DFT results

Formula, Case, Theory, Remark, Energy gain per atom on clustering of isolated adatoms (positive if clustering is favorable) [eV], ΔE for detaching one adatom to infinite separation on the surface [eV], Energy per atom relative to the bulk metal [eV], Cluster binding energy per atom with respect to atoms in vacuum (> 0 if bound) [eV]
cluster of 5 W atoms on TiN(111) where the next N layer is replaced in full by O, "lowest-energy isomer identified, without surface reaction", r2SCAN+rVV10, this method missed its lab check; an idealized termination, 1.26, 2.04, 3.22, 5.13